DFT results

1. GaMnSi (I4mm): DFT-r2SCAN magnetic moment 0.00 μB per atom